Simulation summary

Within DFT (PBEsol), a neutral vacant palladium site (Va_Pd) in Ni3PdCo3 (space group No. 146) (28 atoms per supercell, pure elements as reference) is found to have a formation energy E_f of 1.87 eV. Within HSE06 hybrid DFT, a silicon-for-phosphorus substitution (Si_P) (site 1 of 6) in Ga3In4P6As (space group No. 160) (substituted fraction x = 1/18) is found to have a computed energy of the lowest unoccupied state relative to the highest occupied state of 0.000 eV.